Calculations on a surface Si atom (bonded to H, 3 Co and 3 Si; 0.1 Å below the adsorbate-free surface's top heavy atom) beside reacted SiH3(NEt2) (split into C4H12NSi (on Co and Si) and H (on Co and Si)) on bare CoSi2(111), ending in a Si-Co-Si trilayer (coverage 0.91 per nm²) with r²SCAN on r²SCAN+rVV10 geometries (remark: other products may be lower) yield an atoms-in-molecules (AIM) charge on Si in the ground state of 0.91 e and a net Bader charge of the core-ionized silicon atom, core-hole charge included of -0.22 e.

With HSE06 ΔSCF on r²SCAN+rVV10 geometries, we obtain for a C atom (bonded to 3 H and C; one of 2 alike) of gaseous tris(dimethylamido)(isopropyl)tin (Sn(iPr)(NMe2)3) (isolated molecule) an E$_B$(C 1s) (E$_{vac}$ = 0, calibrated to one experimental line) of 290.45 eV and a ΔBE(C 1s) vs. gas-phase CH$_4$ (reference C bonded to 4 H) of -0.39 eV.

Calculations on an H atom (neighbours Ga at 1.62 Å (which has 3 O), Zn at 1.93 Å (3 O); nearest O at 2.77 and 2.92 Å) at an O vacancy holding one H (charge 0; as H on metal; the missing O was bonded to 2 Ga and 1 Zn; nearest metals Zn at 1.8 Å, Ga at 1.9 Å, Ga at 2.1 Å, Zn at 3.4 Å and Ga at 3.5 Å) in amorphous Ga-Zn oxide (Ga:Zn = 1:1) with HSE06 on r²SCAN geometries (remark: a learned potential made the glass; this form is never the stable one in HSE06) yield a local s spin magnetization inside the PAW sphere of 0.016 electrons.

Calculations on the gas-phase dissociative electron attachment e⁻ + Sn(O)Me2 → SnMe2 + O⁻ with PBE0-D3(BJ)//ωB97X-D3(BJ) (remark: not checked against measurements) yield a thermochemical threshold E$_{th}$(0 K) of 2.18 eV.

Calculations on regular network O atom close to the interface of amorphous HfO$_2$ on amorphous In$_2$O$_3$ (1.0 Å into the amorphous HfO2 from interface 1, total charge +1, reaction: O-H → H on another O, sought towards the channel's middle) with r²SCAN (remark: one path at one site in one model; the start is hardly a minimum; not checked against measurements) yield an activation energy of the forward reaction of 0.01 eV and a reaction energy, ΔE of -0.55 eV.

With transition-state theory on r²SCAN+rVV10, we obtain for HfCl4 adsorbed on a full inhibitor layer of trimethylamine (bound by NMe3 → C3H8N* + ½ H2; 3.2 per nm²), less one molecule per cell, on clean Ru(0001) surface (1.57 nm² cell, gas at 10 Pa) (remark: not checked against measurements; with estimated vibrations) a base-10 logarithm of the equilibrium fractional coverage of the intact adsorbate at 250 °C, without reactions of 0.0.

Calculations on an O atom (bonded to 1 In, 1 Ga and 1 Zn; 3.07 Å from the defect) at an O vacancy holding one H (charge +1; as H on metal; the missing O was bonded to 1 In and 2 Ga; nearest metals Ga at 1.8 Å, In at 2.0 Å, Ga at 2.7 Å, Zn at 3.2 Å and In at 3.3 Å) in amorphous In-Ga-Zn oxide (In:Ga:Zn = 2:1:1) with r²SCAN (remark: such values missed their lab check; a learned potential made the glass) yield a C_Q(¹⁷O) of 5.54 MHz and a quadrupolar asymmetry of 0.56.

Calculations on a single Sc adatom on L12-Al$_3$Sc(211) with mixed Al/Sc termination (ideal cut, lowest-energy termination) with r²SCAN + transition-state theory with r²SCAN vibrations (remark: this method missed its lab check on pure metals' adatoms; uses lower magnetic states in which it wasn't relaxed) yield a log10 of the single-defect diffusivity in the [01$\bar{1}$] direction in cm² s⁻¹ at 300 °C of -3.9, a log10 [δ_sD_s (cm³/s)] along [01$\bar{1}$], 100 °C, stoichiometric compound of -31.1, a log10 [δ_sD_s (cm³/s)] along [01$\bar{1}$], 300 °C, stoichiometric compound of -23.8 and a log10 [δ_sD_s (cm³/s)] along [01$\bar{1}$], 400 °C, stoichiometric compound of -21.8.

Calculations on polar orthorhombic (Pca21) Hf$_{0.5}$Zr$_{0.5}$O$_2$ with La on 18.8% of the cation sites and compensating vacancies on 4.69% of the O sites (stress-free, one quasi-random Hf13Zr13La6O61 cell, single domain, axis 1 the long one and 3 along the polarization as counted from fluorite) with DFT-LDA (remark: not checked against measurements) yield a d31 of 0.6 pm/V, a d32 of -0.7 pm/V, a d15 of 2.7 pm/V and a d24 of 11.5 pm/V.

Calculations on amorphous InGaZnO$_4$ (quenching rate = 270 K/ps) with one O atom replaced by N (at an O site originally bonded to Ga at 1.90 Å, Ga at 2.04 Å, In at 2.12 Å, In at 2.30 Å) with HSE (remark: a learned potential made the glass; not checked against measurements, and a related check on crystals missed; one site in one model) yield a trap level E$_t$ − E$_v$ (+/-) of 2.02 eV.

Calculations on the reaction Mo* + 2 HCOOH(g) → Mo(HCOO)2(g) + H2(g) at the added Mo atom (originally bonded to 4 Mo) on Mo(110) with a single adatom (1.75 nm² cell) with rev-vdW-DF2//r²SCAN+rVV10 (remark: not checked against measurements) yield an overall reaction energy per atom removed of 1.90 eV.

With DD-RSH-CAM, we obtain for a Fe substitutional on Al (FeAl) in ordered In$_{0.75}$Al$_{0.25}$As in P$\bar{4}$3m (an ordered alloy) (remark: this method missed its lab check on levels) an E$_{ZPL}$ (electron capture, initial charge 0) of 0.72 eV, a relaxation energy for electron capture in charge state 0 of 0.15 eV, an average phonon energy for electron capture in charge state 0 of 24 meV, a lower bound on the Huang–Rhys factor S for electron capture in charge state 0 of 6.1, a classical barrier for nonradiative electron capture in the 0 charge state of 0.56 eV and a vertical emission energy for radiative electron capture by the 0 state of 0.57 eV.